Simulation summary

We ran HSEsol on La2Cd in No. 63 and found that its calculated E_gap is 0.0 eV.
When ZnCdMg4O6 in No. 164 (-0.8% uniaxial deformation along [0001]) is calculated with WC, the calculated E_gap is 2.3 eV.
When ordered Cd0.375Zn0.625S in No. 156 (in the unit cell of Mg3Zn5S8) is calculated with r²SCANh, the calculated E_gap is 2.6 eV.
We ran TASK on Rh2MnTa in No. 123 and found that its calculated E_gap is 0.0 eV.